Simulation summary

At the scalar-relativistic CCSD(T) level, an isolated neutral Mn–Cs atom pair (energy: CM frame, scattering: classical, potential: repulsive part, state: lowest found) (remark: not checked against measurements; less sure, as one determinant describes the pair poorly) shows a σm at 100 eV of 4.56 Å², a σm at 300 eV of 2.82 Å², a σm at 1000 eV of 1.51 Å² and a σm at 3000 eV of 0.793 Å². According to DD-r2SCAN, a lattice vacancy in Si (lowest-energy configuration for each charge state) (remark: the spin is unsure) has an ε(0/-) − Ev of 0.74 eV, a pressure coefficient of ε(0/-1) − EV of 3 meV/GPa and a linear pressure coefficient of E_CBM − ε(0/-1) of -20 meV/GPa. At the LAK on r2SCAN geometries level, InGaZnO₄ (space group R3m) doped with 3.1×10²¹ cm⁻³ F on 6.25% of the O sites (crystal with Ga and Zn in separate layers, periodic array of neutral dopants, site beside 1 Ga and 3 Zn, at the undoped r2SCAN lattice, site symmetry 3m, no spin-orbit coupling) (remark: not checked against measurements; another form is close in energy, and other methods may prefer it) shows an electron–dopant coupling strength (RMS matrix element × cell volume, Δk = 1.12 Å⁻¹, 2.69 eV from the CB edge) of 26 eV Å³. According to DFT (r2SCAN), HfO₂ with the monoclinic P21/c structure, La acceptors on 18.8% of the cation sublattice, O-site vacancies (4.69%) providing charge compensation (fully relaxed Hf₂₆La₆O₆₁ supercell, one special quasi-random structure) (remark: not checked against measurements; the polar phase is strongly distorted) has an energy difference from the polar Pca2_1 phase, E − E(Pca2_1) of 0.8 meV per formula unit. According to hybrid DFT (HSE06), the nitrogen–fluorine complex (N_O–F_O) in theta-Al₂O₃ (lowest-energy configuration for each charge state) (remark: the supercell may bias an open shell's anisotropy; not checked against measurements) has a strain derivative of the defect formation energy, dE_f/dε, for biaxial tension in the (001) plane, q = +1, EF at the VBM of -114 meV/% and a ∂E_form/∂ε for [100] uniaxial loading with free lateral relaxation, tensile strain positive, charge +1, Fermi energy at the VBM of -19 meV/%. According to optB88-vdW//rev-vdW-DF2, SiH₂Cl(ads) on Ru(0001) (remark: the same calculation in rev-vdW-DF2 missed its lab check; some starts fell apart, so it may be short-lived) has an E_form (ref. SiH₄(g), HCl(g), H₂(g)) of -3.14 eV. According to r2SCAN+rVV10 with PBEsol's Born charges and ε∞, TiO₂ in the rutile structure with Al on 2 of the Ti sites and 1 O site left vacant in 16 formula units (lowest-energy ordering sampled, (100) thin film, biaxial misfit strain of +2%, P1 structure, undistorted rutile axes, clamped single domain at 0 K) (remark: this method missed its lab check; the rutile cell can't hold a distortion that may lower it; the cell is polar, so this may be a frozen ferroelectric's response; r2SCAN+rVV10 missed a lab check of how strain shifts anatase's soft mode; undoped rutile TiO2 comes out much too soft) has an out-of-plane polarization change ΔP⊥ under a field of 1 MV/cm applied in the softer sense of 7.23 μC/cm2 and an electrostatic energy density stored at 1 MV/cm in the dielectrically softer direction along the film normal of 3.64 J/cm³. According to PBE0-D3(BJ), the gas-phase reaction Bi(SMe)3 → Bi(SMe)2 + SMe (remark: not checked against measurements) has a bond dissociation enthalpy at 298 K of 210.7 kJ/mol and an entropy of reaction, ΔS_rxn (T = 298 K, P = 1 bar) of 167 J/(mol K).